Simulation summary

## diamond cubic Si (space group Fd-3m), lattice vacancy paired with a substitutional nitrogen dopant (V_Si–N_Si), charge 0, spin 1/2, about Cs symmetry, nucleus: Si with 3 Si at 2.33 to 2.34 Å, with the most spin
r²SCAN on HSE06 geometries results
remark: the isotropic part lacks core polarization
Fermi-contact hyperfine coupling a for silicon-29: -320 MHz
anisotropic HF interaction constant b for ²⁹Si (defined by A∥ = a + 2b): -55.8 MHz